First-principles data

According to PET-OMat-S (machine-learned potential), BaSiN₂ (I4̄2d, tetragonal) (+1.6% equibiaxial strain in (110)) has an energy relative to the unstrained structure of 3.274 meV per atom and a ⟨σ_∥⟩ (tension positive) of 2.184 GPa.
At the MS2 level, CrN₂ (chromium dinitride) (P6₃/mmc, hexagonal) shows an atomic volume of 7.8 Å³ per atom.
According to HISS, CaAuZn₂Si (I4mm, tetragonal) (under uniaxial strain of -1.2% in the [100] direction) has a calculated bandgap of 0.00 eV.
At the rev-vdW-DF2 level, ordered In₀.₅Al₀.₅P₀.₅Sb₀.₅ (P222₁, orthorhombic) shows a formation energy per atom of -0.20 eV atom⁻¹.
According to DFT-HSE06, K₂CdSnS₄ (I4̄2m, tetragonal) (ε_biax = +1.5% in the (110) plane, all other strains zero) has a calculated smallest valence-to-conduction band gap at the same k-point of 3.111 eV.
According to HSE12s, GeBiTe3 (R-3) has a calculated smallest valence-to-conduction band gap at the same k-point of 0.492 eV.
At the DFT-PBEsol level, MgZnSn2Se3Te (Cm) shows a directionally averaged hole effective mass (harmonic mean) of 0.211 m0, a VRH shear modulus G of 14.82 GPa, a Hill Young's modulus E_H of 37.57 GPa, a maximum zone-centre vibrational frequency of the computational cell of 239.1 cm-1, a Hill-averaged Poisson ratio of 0.268 and a polycrystalline longitudinal sound velocity of 2.939 km s⁻¹.
At the BEEF-vdW level, TiMo₅Pt₂ (P4̄m2, tetragonal) shows a formation energy per atom of -0.20 eV atom⁻¹.